1. Ag6AuSn(001) surface [Pmm2, #25]: the study of adsorption in HSE06+D4 (starting from r²SCAN+rVV10's structures) energy change on hydrogen adsorption using the HSE06 hybrid functional with Grimme's D4 dispersion 0.00 eV